Relaxed structures from a DFT study of the etch step (*Si)(*SiH)2Si• + CH3F(g) → (*Si)(*SiH)2SiF + CH3(g) (the dangling bond taking F from CH3F) on Si(110), with one H on each top Si atom

They can include metastable forms, forms that only their symmetry keeps from distorting, and reference structures, such as a clean host or a free molecule. Many lattices were held, and may come from another functional. Learned potentials proposed many of the starting structures, and made any amorphous part.

A slab (1 C, 1 F, 26 H and 60 Si atoms, net moment 1 μB), relaxed in r2SCAN+rVV10 with the first 24 atoms held:
88
Lattice="11.531 0 0 0 10.8715 0 0 0 27.5" pbc="T T F"
H 0 0.874 6
H 3.844 0.874 6
H 7.687 0.874 6
H 1.922 3.203 6
H 5.766 3.203 6
H 9.609 3.203 6
H 0 6.309 6
H 3.844 6.309 6
H 7.687 6.309 6
H 1.922 8.639 6
H 5.766 8.639 6
H 9.609 8.639 6
Si 0 0 7.214
Si 3.844 0 7.214
Si 7.687 0 7.214
Si 1.922 4.077 7.214
Si 5.766 4.077 7.214
Si 9.609 4.077 7.214
Si 0 5.436 7.214
Si 3.844 5.436 7.214
Si 7.687 5.436 7.214
Si 1.922 9.513 7.214
Si 5.766 9.513 7.214
Si 9.609 9.513 7.214
Si 0 1.364 9.122
Si 3.846 1.36 9.125
Si 7.685 1.361 9.125
Si 1.924 2.719 9.127
Si 5.765 2.719 9.122
Si 9.607 2.719 9.127
Si 0 6.795 9.125
Si 3.844 6.794 9.129
Si 7.686 6.794 9.129
Si 1.922 8.152 9.126
Si 5.765 8.153 9.128
Si 9.609 8.152 9.125
Si 0 0.006 11.037
Si 3.844 0.001 11.044
Si 7.687 0.001 11.043
Si 1.924 4.079 11.044
Si 5.766 4.071 11.044
Si 9.607 4.079 11.043
Si 0 5.434 11.041
Si 7.683 5.435 11.05
Si 1.92 9.519 11.037
Si 5.766 9.512 11.048
Si 9.611 9.519 11.036
Si 3.848 5.435 11.05
Si 9.612 8.157 12.949
Si 0 1.363 12.955
Si 3.842 1.358 12.964
Si 7.689 1.357 12.964
Si 1.922 2.719 12.962
Si 5.766 2.711 12.971
Si 9.609 2.72 12.961
Si 0 6.8 12.954
Si 3.84 6.799 12.966
Si 7.691 6.798 12.965
Si 1.919 8.159 12.951
Si 5.766 8.152 12.97
Si 5.766 4.118 14.827
Si 1.919 4.088 14.87
Si 9.613 4.088 14.869
Si 0 5.432 14.861
Si 3.841 5.425 14.878
Si 7.69 5.425 14.878
Si 1.918 9.521 14.862
Si 5.766 9.528 14.875
Si 9.612 9.517 14.859
Si 3.838 10.863 14.874
Si 7.694 10.862 14.873
Si 11.529 10.864 14.861
H 3.823 0.866 16.086
H 7.713 0.864 16.085
H 11.524 0.865 16.075
H 1.907 3.217 16.085
H 9.628 3.215 16.082
H -0.001 6.305 16.075
H 3.841 6.297 16.091
H 7.69 6.298 16.09
H 1.91 8.644 16.073
H 9.622 8.64 16.069
H 5.765 8.654 16.09
F 5.809 1.936 17.699
H 5.885 10.791 17.89
C 5.706 0.806 18.504
H 4.701 0.772 18.93
H 6.454 0.874 19.297

A slab (1 C, 1 F, 26 H and 60 Si atoms, net moment 1 μB), relaxed in r2SCAN+rVV10 with the first 24 atoms held:
88
Lattice="11.531 0 0 0 10.8715 0 0 0 27.5" pbc="T T F"
H 0 0.874 6
H 3.844 0.874 6
H 7.687 0.874 6
H 1.922 3.203 6
H 5.766 3.203 6
H 9.609 3.203 6
H 0 6.309 6
H 3.844 6.309 6
H 7.687 6.309 6
H 1.922 8.639 6
H 5.766 8.639 6
H 9.609 8.639 6
Si 0 0 7.214
Si 3.844 0 7.214
Si 7.687 0 7.214
Si 1.922 4.077 7.214
Si 5.766 4.077 7.214
Si 9.609 4.077 7.214
Si 0 5.436 7.214
Si 3.844 5.436 7.214
Si 7.687 5.436 7.214
Si 1.922 9.513 7.214
Si 5.766 9.513 7.214
Si 9.609 9.513 7.214
Si 0 1.36 9.126
Si 3.843 1.36 9.126
Si 7.688 1.36 9.124
Si 1.922 2.718 9.127
Si 5.765 2.716 9.124
Si 9.609 2.718 9.127
Si 0 6.795 9.125
Si 3.843 6.797 9.125
Si 7.687 6.797 9.125
Si 1.921 8.154 9.126
Si 5.765 8.154 9.126
Si 9.61 8.153 9.126
Si 0 0 11.044
Si 3.843 0 11.043
Si 7.688 -0.001 11.039
Si 1.922 4.079 11.044
Si 5.766 4.082 11.037
Si 9.609 4.079 11.044
Si 0 5.436 11.043
Si 3.844 5.438 11.043
Si 7.688 5.438 11.043
Si 1.922 9.513 11.043
Si 5.766 9.514 11.043
Si 9.609 9.512 11.043
Si 5.767 2.713 12.95
Si 0 1.36 12.962
Si 3.843 1.357 12.961
Si 7.69 1.354 12.957
Si 1.922 2.718 12.96
Si 9.608 2.718 12.96
Si -0.001 6.795 12.96
Si 3.849 6.799 12.959
Si 7.683 6.799 12.959
Si 1.921 8.152 12.961
Si 5.766 8.166 12.97
Si 9.609 8.154 12.962
Si 5.766 4.094 14.849
Si 7.693 0 14.877
Si 1.92 4.084 14.87
Si 9.611 4.084 14.871
Si 0 5.427 14.868
Si 3.839 5.43 14.871
Si 7.692 5.432 14.872
Si 1.923 9.521 14.868
Si 5.769 9.533 14.884
Si 9.608 9.522 14.869
Si 0 10.861 14.868
Si 3.841 10.866 14.874
H 0.001 0.861 16.083
H 3.822 0.878 16.078
H 7.715 0.897 16.068
H 1.919 3.214 16.085
H 9.612 3.215 16.086
H 0 6.298 16.083
H 3.847 6.302 16.085
H 7.683 6.306 16.086
H 1.921 8.648 16.082
H 5.761 8.64 16.081
H 9.612 8.647 16.081
F 5.765 3.137 16.16
H 5.523 0.552 18.014
C 6.359 0.038 18.468
H 6.375 9.83 18.511
H 7.168 0.609 18.898

A slab (1 C, 1 F, 26 H and 60 Si atoms, net moment 1 μB), relaxed in r2SCAN+rVV10 with the first 24 atoms held:
88
Lattice="11.531 0 0 0 10.8715 0 0 0 27.5" pbc="T T F"
H 0 0.874 6
H 3.844 0.874 6
H 7.687 0.874 6
H 1.922 3.203 6
H 5.766 3.203 6
H 9.609 3.203 6
H 0 6.309 6
H 3.844 6.309 6
H 7.687 6.309 6
H 1.922 8.639 6
H 5.766 8.639 6
H 9.609 8.639 6
Si 0 0 7.214
Si 3.844 0 7.214
Si 7.687 0 7.214
Si 1.922 4.077 7.214
Si 5.766 4.077 7.214
Si 9.609 4.077 7.214
Si 0 5.436 7.214
Si 3.844 5.436 7.214
Si 7.687 5.436 7.214
Si 1.922 9.513 7.214
Si 5.766 9.513 7.214
Si 9.609 9.513 7.214
Si 0 1.361 9.126
Si 3.843 1.36 9.124
Si 7.689 1.36 9.123
Si 1.922 2.719 9.127
Si 5.766 2.715 9.121
Si 9.609 2.718 9.127
Si 0 6.795 9.125
Si 3.844 6.795 9.126
Si 7.687 6.795 9.127
Si 1.921 8.152 9.126
Si 5.766 8.153 9.127
Si 9.61 8.152 9.126
Si 0.001 0.001 11.043
Si 1.922 4.079 11.044
Si 5.765 4.078 11.036
Si 9.609 4.08 11.043
Si 0 5.436 11.042
Si 3.845 5.437 11.047
Si 7.686 5.437 11.047
Si 1.921 9.514 11.041
Si 5.766 9.512 11.046
Si 9.61 9.513 11.041
Si 3.844 10.869 11.038
Si 7.688 10.869 11.037
Si 0.001 1.36 12.961
Si 3.841 1.353 12.955
Si 7.692 1.353 12.954
Si 1.923 2.716 12.959
Si 5.766 2.704 12.953
Si 9.61 2.716 12.957
Si 0 6.797 12.958
Si 3.847 6.806 12.96
Si 7.685 6.805 12.961
Si 1.919 8.157 12.96
Si 5.766 8.171 12.981
Si 9.612 8.156 12.96
Si 5.765 4.126 14.797
Si 1.92 4.084 14.867
Si 9.612 4.083 14.866
Si 0 5.428 14.866
Si 3.839 5.428 14.87
Si 7.692 5.426 14.871
Si 1.921 9.521 14.869
Si 5.767 9.538 14.9
Si 9.611 9.522 14.869
Si 0.001 10.863 14.87
Si 3.838 10.868 14.871
Si 7.695 10.869 14.869
H 0.001 0.864 16.084
H 3.797 0.898 16.06
H 7.737 0.901 16.057
H 1.922 3.218 16.085
H 9.611 3.215 16.083
H 3.856 6.294 16.087
H 7.676 6.293 16.088
H 11.53 6.298 16.082
H 1.922 8.648 16.082
H 5.768 8.65 16.098
H 9.61 8.65 16.083
H 5.76 2.023 17.167
F 5.778 0.128 17.89
C 5.789 1.501 18.127
H 4.91 1.756 18.722
H 6.705 1.752 18.666

A slab (1 C, 1 F, 26 H and 60 Si atoms, net moment 1 μB), relaxed in r2SCAN+rVV10 with the first 24 atoms held:
88
Lattice="11.531 0 0 0 10.8715 0 0 0 27.5" pbc="T T F"
H 0 0.874 6
H 3.844 0.874 6
H 7.687 0.874 6
H 1.922 3.203 6
H 5.766 3.203 6
H 9.609 3.203 6
H 0 6.309 6
H 3.844 6.309 6
H 7.687 6.309 6
H 1.922 8.639 6
H 5.766 8.639 6
H 9.609 8.639 6
Si 0 0 7.214
Si 3.844 0 7.214
Si 7.687 0 7.214
Si 1.922 4.077 7.214
Si 5.766 4.077 7.214
Si 9.609 4.077 7.214
Si 0 5.436 7.214
Si 3.844 5.436 7.214
Si 7.687 5.436 7.214
Si 1.922 9.513 7.214
Si 5.766 9.513 7.214
Si 9.609 9.513 7.214
Si 0.001 1.362 9.124
Si 3.844 1.36 9.125
Si 7.688 1.36 9.125
Si 1.923 2.719 9.126
Si 5.766 2.716 9.12
Si 9.61 2.718 9.126
Si 0.001 6.796 9.125
Si 3.844 6.794 9.128
Si 7.687 6.795 9.127
Si 1.922 8.153 9.126
Si 5.765 8.152 9.126
Si 9.61 8.153 9.126
Si 0.002 0.003 11.041
Si 3.844 0 11.041
Si 1.922 4.079 11.043
Si 5.765 4.077 11.035
Si 9.61 4.079 11.043
Si 0.001 5.437 11.043
Si 3.844 5.436 11.049
Si 7.687 5.435 11.046
Si 1.922 9.516 11.041
Si 5.765 9.511 11.046
Si 9.612 9.516 11.04
Si 7.687 10.87 11.04
Si 0.003 1.362 12.959
Si 3.842 1.36 12.958
Si 7.691 1.36 12.956
Si 1.923 2.722 12.962
Si 5.767 2.711 12.953
Si 9.611 2.719 12.959
Si 0.002 6.798 12.96
Si 3.839 6.795 12.969
Si 7.691 6.802 12.96
Si 1.921 8.159 12.959
Si 5.763 8.151 12.968
Si 9.614 8.159 12.957
Si 5.768 4.127 14.796
Si 1.92 4.079 14.879
Si 9.614 4.086 14.867
Si 0.004 5.429 14.867
Si 3.84 5.421 14.883
Si 7.693 5.426 14.87
Si 1.922 9.525 14.869
Si 5.765 9.527 14.871
Si 9.613 9.524 14.867
Si 0.002 10.867 14.869
Si 3.843 10.869 14.869
Si 7.69 10.864 14.863
H -0.001 0.868 16.083
H 3.841 0.878 16.077
H 7.693 0.869 16.075
H 1.906 3.204 16.088
H 9.612 3.215 16.083
H 3.861 6.293 16.095
H 7.678 6.294 16.087
H 11.528 6.301 16.081
H 1.921 8.65 16.081
H 5.768 8.66 16.089
H 9.609 8.652 16.082
H 6.173 2.446 17.362
F 4.308 3.171 17.685
C 5.437 2.514 18.169
H 5.143 1.514 18.496
H 5.841 3.089 19.005

A slab (1 C, 1 F, 26 H and 60 Si atoms, net moment 1 μB), relaxed in r2SCAN+rVV10 with the first 24 atoms held:
88
Lattice="11.531 0 0 0 10.8715 0 0 0 27.5" pbc="T T F"
H 0 0.874 6
H 3.844 0.874 6
H 7.687 0.874 6
H 1.922 3.203 6
H 5.766 3.203 6
H 9.609 3.203 6
H 0 6.309 6
H 3.844 6.309 6
H 7.687 6.309 6
H 1.922 8.639 6
H 5.766 8.639 6
H 9.609 8.639 6
Si 0 0 7.214
Si 3.844 0 7.214
Si 7.687 0 7.214
Si 1.922 4.077 7.214
Si 5.766 4.077 7.214
Si 9.609 4.077 7.214
Si 0 5.436 7.214
Si 3.844 5.436 7.214
Si 7.687 5.436 7.214
Si 1.922 9.513 7.214
Si 5.766 9.513 7.214
Si 9.609 9.513 7.214
Si 0.001 1.362 9.124
Si 3.844 1.36 9.125
Si 7.686 1.36 9.125
Si 1.923 2.719 9.126
Si 5.765 2.718 9.12
Si 9.609 2.718 9.127
Si 0 6.796 9.125
Si 3.844 6.794 9.129
Si 7.687 6.795 9.128
Si 1.922 8.153 9.126
Si 5.765 8.153 9.127
Si 9.609 8.153 9.126
Si 0.001 0.004 11.041
Si 3.843 0 11.042
Si 1.921 4.08 11.042
Si 5.765 4.077 11.035
Si 9.61 4.08 11.043
Si 0 5.439 11.043
Si 7.686 5.436 11.047
Si 1.921 9.515 11.041
Si 5.764 9.51 11.047
Si 9.611 9.518 11.039
Si 7.686 10.87 11.042
Si 3.844 5.436 11.051
Si 0.002 1.363 12.96
Si 3.84 1.361 12.959
Si 7.689 1.359 12.958
Si 1.921 2.724 12.961
Si 5.765 2.711 12.952
Si 9.61 2.719 12.959
Si 0.001 6.802 12.96
Si 3.838 6.791 12.974
Si 7.692 6.803 12.961
Si 5.762 8.149 12.969
Si 1.922 8.16 12.96
Si 9.612 8.162 12.957
Si 5.767 4.118 14.802
Si 3.844 0.001 14.871
Si 1.915 4.078 14.88
Si 9.615 4.087 14.868
Si 0.002 5.432 14.866
Si 3.838 5.415 14.89
Si 7.691 5.422 14.87
Si 1.923 9.528 14.871
Si 5.764 9.527 14.87
Si 9.61 9.528 14.868
Si 0.001 10.869 14.87
Si 7.686 10.868 14.868
H -0.001 0.87 16.083
H 3.851 0.883 16.079
H 7.679 0.873 16.08
H 1.891 3.196 16.081
H 9.617 3.217 16.084
H 3.862 6.293 16.097
H 7.676 6.291 16.087
H 11.527 6.304 16.08
H 1.923 8.654 16.083
H 5.766 8.661 16.089
H 9.609 8.653 16.08
F 3.866 3.821 17.872
H 5.8 3.245 18.045
H 5.487 5.008 18.124
C 5.129 4.02 18.424
H 5.045 3.958 19.511

A slab (1 C, 1 F, 26 H and 60 Si atoms, net moment 1 μB), relaxed in r2SCAN+rVV10 with the first 24 atoms held:
88
Lattice="11.531 0 0 0 10.8715 0 0 0 27.5" pbc="T T F"
H 0 0.874 6
H 3.844 0.874 6
H 7.687 0.874 6
H 1.922 3.203 6
H 5.766 3.203 6
H 9.609 3.203 6
H 0 6.309 6
H 3.844 6.309 6
H 7.687 6.309 6
H 1.922 8.639 6
H 5.766 8.639 6
H 9.609 8.639 6
Si 0 0 7.214
Si 3.844 0 7.214
Si 7.687 0 7.214
Si 1.922 4.077 7.214
Si 5.766 4.077 7.214
Si 9.609 4.077 7.214
Si 0 5.436 7.214
Si 3.844 5.436 7.214
Si 7.687 5.436 7.214
Si 1.922 9.513 7.214
Si 5.766 9.513 7.214
Si 9.609 9.513 7.214
Si 0.001 1.362 9.124
Si 3.845 1.36 9.125
Si 7.687 1.361 9.125
Si 1.923 2.719 9.126
Si 5.766 2.718 9.12
Si 9.609 2.719 9.127
Si 0 6.796 9.125
Si 3.844 6.795 9.128
Si 7.687 6.795 9.128
Si 1.922 8.153 9.126
Si 5.765 8.153 9.127
Si 9.61 8.153 9.126
Si 0.001 0.004 11.041
Si 3.844 0.001 11.042
Si 7.687 -0.001 11.041
Si 1.923 4.08 11.043
Si 5.765 4.078 11.036
Si 9.61 4.08 11.044
Si 0.001 5.438 11.043
Si 3.844 5.437 11.049
Si 7.687 5.436 11.048
Si 1.922 9.516 11.04
Si 5.765 9.511 11.046
Si 9.611 9.518 11.039
Si 0.003 1.363 12.959
Si 3.841 1.361 12.959
Si 7.689 1.36 12.958
Si 1.922 2.725 12.962
Si 5.766 2.712 12.954
Si 9.611 2.719 12.96
Si 0.002 6.801 12.959
Si 3.839 6.793 12.971
Si 7.691 6.802 12.962
Si 5.763 8.15 12.968
Si 1.923 8.16 12.959
Si 9.613 8.16 12.956
Si 5.765 4.122 14.802
Si 3.846 0 14.871
Si 1.915 4.078 14.881
Si 9.615 4.087 14.868
Si 0.002 5.432 14.865
Si 3.836 5.418 14.89
Si 7.691 5.423 14.871
Si 1.924 9.528 14.868
Si 5.765 9.527 14.87
Si 9.613 9.526 14.866
Si 0.003 10.869 14.869
Si 7.69 10.865 14.866
H 0.001 0.87 16.083
H 3.849 0.879 16.08
H 7.693 0.868 16.08
H 1.893 3.197 16.084
H 9.622 3.217 16.084
H 3.86 6.298 16.096
H 7.676 6.289 16.09
H 11.527 6.303 16.08
H 1.923 8.653 16.08
H 5.766 8.656 16.086
H 9.613 8.653 16.079
F 3.915 3.866 17.871
H 5.936 3.831 18
H 5.146 5.399 18.362
C 5.083 4.315 18.483
H 5.044 4.051 19.541
